DFT results

Compound, Symmetry, Case, Method, Mean density of states in a window of roughly ±0.2 eV centred on EF [states/eV per atom]
PdNiSi2, #11, -0.5% equibiaxial strain in (001), WC, 0.331